First-principles data

| Formula | Case | Theory | Remark | Result |
|---|---|---|---|---|
| clean (001)-oriented monoclinic HfO₂ surface | Cl atom (bonded to Si, and to 2 Hf of the surface; one of 2 alike) of intact adsorbed SiCl4, adsorbed at an areal density of 0.95/nm² | HSE06 ΔSCF on r2SCAN+rVV10 geometries | its lab check passed, but had no case like this; the surface is metastable, as it has a lower form; at best metastable, as a reacted form is lower | BE(Cl 2p3/2) relative to E_vac of the surface prior to adsorption (single-line experimental calibration) 204.67 eV |
| F/AlN(0001) at θ = 0.75 F per surface Al | Cl atom (bonded to H, and to Al of the surface; donating an H bond to F) of intact adsorbed HCl, adsorbed at an areal density of 1.00/nm² | HSE06 ΔSCF on r2SCAN+rVV10 geometries | its lab check passed, but had no case like this; the slab has an unscreened polarization field; the slab's own field lowers the top's lines by roughly 0.55 eV against the substrate's; at best metastable, as a reacted form is lower; a bond of the surface opens | BE(Cl 2p3/2) relative to E_vac of the surface prior to adsorption (single-line experimental calibration) 206.71 eV |
| clean (111) surface of rhodium | Cl atom (in Cl3Si; bonded to Si) of the adsorbed product of the step SiCl4 → SiCl3* + Cl*, adsorbed at an areal density of 1.01/nm² | r2SCAN ΔSCF on r2SCAN+rVV10 geometries | its lab check passed, but had no case like this; the product may have lower forms | BE(Cl 2p3/2) relative to the Fermi edge with single-line experimental calibration 199.09 eV |